formula & system & theory & remark & vacancy-hop activation energy relative to Ta self-diffusion (migration barrier difference minus binding energy) [eV] \\
\hline
bismuth in place of an tantalum atom in amorphous Ta50Si20N30 & averaged over the different sites & PBEsol on r2SCAN geometries & not checked against measurements; a learned potential made the glass; some hops end in hardly any well; some hops differ from the host atom's; only 2 sites gave a value; sites were chosen for an easy hop of the host's atom & -2.34 \\